Calculated properties

* CdLa₂O₄ (space group C2/m): r2SCAN meta-GGA ⟨q_Bader⟩(La) 2.12 e, ⟨q_Bader⟩(Cd) 1.12 e, ⟨q_Bader⟩(O) -1.34 e
* SrRu2C2 (space group Fddd): r2SCAN meta-GGA (remark: metallic, and in good metals electrons carry most of the heat) K/G 2.68, longitudinal elastic wave velocity (v_l) 6.26 km s⁻¹, shear-wave speed c_s 3.13 km s⁻¹, average speed of sound 3.51 km s⁻¹, Debye temperature 433 K, minimum lattice thermal conductivity κ_min 1.2 W m⁻¹ K⁻¹
* TiV4Cr (space group P4/mmm): r2SCAN meta-GGA resistivity–mean free path product along the worst axis 20.1 ×10⁻¹⁶ Ω m², degree of transport spin polarisation 4 %
* AlBaCuPt (space group R3m): r2SCAN meta-GGA ⟨q_Bader⟩(Ba) 1.25 e, ⟨q_Bader⟩(Pt) -2.31 e, ⟨q_Bader⟩(Cu) -0.54 e, ⟨q_Bader⟩(Al) 1.59 e
* Br₆KLaMg (space group P3̄1c): r²SCAN+rVV10 electron DOS effective mass 48 m₀, CB effective density of states at 300 K 8.5e+21 cm^-3, gap to the next-higher conduction band 0.00 eV, hole effective mass 5.4 m₀, m_dh* 14 m₀, effective density of states in the valence band at 300 K 1.2e+21 cm^-3
* Fe₄TaZr₅ (space group P4/mmm): r2SCAN meta-GGA average volume per atom 17.1 Å^3/atom
* C₁₀H₁₃Br₂N (space group Fdd2): r²SCAN+rVV10 convex hull distance ΔE_hull 186 meV per atom, cohesive energy E_c 4.50 eV atom⁻¹, density 1.89 g/cm³
* YNi3Al9 (space group R32): r2SCAN meta-GGA real relative permittivity (n² − k²) at 633 nm 12, imaginary dielectric function ε_2(633 nm) 21
* GaN₂Zr₃ (space group P6₃/mmc): r2SCAN meta-GGA resistivity–mean free path product along the worst axis 22.8 ×10⁻¹⁶ Ω m²
* La12Ga6C (space group R-3): r2SCAN meta-GGA net magnetization 0.06 μB per atom
* P₄Rh₆Zn (space group P6̄m2): r2SCAN meta-GGA partial DOS of Rh 4d states at E_F per eV and Rh atom 0.46, partial DOS of Zn 3d states at E_F per eV and Zn atom 0.006, partial DOS of P 3p states at E_F per eV and P atom 0.21
* MnAu6Zn12 (space group R-3): r2SCAN meta-GGA ω_p 5.00 eV, r.m.s. Fermi speed 7.80 ×10⁵ m/s, electrical resistivity times electron MFP 16.6 ×10⁻¹⁶ Ω m², plasma frequency along the direction where it is lowest 4.93 eV, maximum Drude plasma frequency 5.15 eV, ρ × λ (best axis) 15.6 ×10⁻¹⁶ Ω m²
* Ag₂MgS₄Ti (space group I4̄): r2SCAN meta-GGA nearest-neighbour Ti–S distance 2.28 angstrom, nearest-neighbour Mg–S distance 2.44 angstrom, nearest-neighbour Ag–S distance 2.55 angstrom
* BaO₆W₂ (space group C2/m): r²SCAN+U W spin moment magnitude (with SOC) 0.44 μB, total spin magnetic moment with spin-orbit coupling 1.96 μB per formula unit
* B₂Fe₅Si (space group I4/mcm): r2SCAN meta-GGA enthalpy of formation -0.27 eV atom⁻¹
* Ir₂Nb₂Sr (space group I4/mmm): r2SCAN meta-GGA (remark: metallic, and in good metals electrons carry most of the heat) K/G 2.49, longitudinal elastic wave velocity (v_l) 4.60 km s⁻¹, shear-wave speed c_s 2.35 km s⁻¹, average speed of sound 2.63 km s⁻¹, Debye temperature 283 K, minimum lattice thermal conductivity κ_min 0.67 W m⁻¹ K⁻¹
* Ca₂MnO₄ (space group Pbam): r²SCAN+U electric field gradient (EFG) V_zz at calcium nuclei -4.34 ×10²¹ V/m², η of the EFG at Ca 0.55, magnitude of the Ca quadrupole coupling constant 4.28 MHz, highest nuclear quadrupole resonance frequency of calcium 0.888 MHz, electric field gradient (EFG) V_zz at manganese nuclei -9.26 ×10²¹ V/m², η of the EFG at Mn 0.33
* Pd₃Pt₄V (space group C2/m): r2SCAN meta-GGA nearest-neighbour Pd–Pt distance 2.69 angstrom, nearest-neighbour V–Pd distance 2.70 angstrom, nearest-neighbour V–Pt distance 2.73 angstrom
* BaNa₂O₆Se₂ (space group P1̄): r2SCAN meta-GGA nearest-neighbour Se–O distance 1.70 angstrom, nearest-neighbour Na–O distance 2.30 angstrom, nearest-neighbour Ba–O distance 2.69 angstrom
* As₂BaFeO₈ (space group C2/m): r²SCAN+U shifted to the HSE06 gap long-wavelength refractive index 2.11, high-frequency dielectric constant ε_∞ 4.45, real refractive index (589 nm) 2.54, long-wavelength refractive-index anisotropy 0.218, Δn at 589 nm 0.400, direct optical absorption onset E_onset at 1 μm⁻¹ 1.73 eV
* MgZn₆Zr₂ (space group P6/mmm): r2SCAN meta-GGA interband ε_2 at 0.5 eV 68, interband ε_2 at 0.75 eV 40, interband ε_2 at 1 eV 37, interband ε_2 at 1.25 eV 32, interband ε_2 at 1.5 eV 25, interband ε_2 at 2 eV 19
* AcO₂SY (space group P4mm): r²SCAN + SOC spin splitting ΔE_VB 0.00 meV, conduction-band spin splitting 3 meV, linear spin-splitting coefficient of the conduction band 0.11 eV Å
* Pd7AuAs2 (space group I4/mmm): r2SCAN meta-GGA unscreened free-carrier plasma energy ħω_p 4.61 eV, unscreened plasma energy (minimum over polarisation directions) 4.40 eV, negative of the ratio of the real to the imaginary part of the permittivity at 633 nm 0.29, solar absorptance of an opaque sample 37 %, T_vis of a 10 nm film 30 %, width of the photon-energy range with hyperbolic dispersion 0.00 eV
* Pt7SnSb2 (space group I4/mmm): r2SCAN meta-GGA partial DOS of Pt 5d states at E_F per eV and Pt atom 0.16, partial DOS of Sn 5s states at E_F per eV and Sn atom 0.040, partial DOS of Sn 5p states at E_F per eV and Sn atom 0.19, partial DOS of Sb 5s states at E_F per eV and Sb atom 0.028, partial DOS of Sb 5p states at E_F per eV and Sb atom 0.19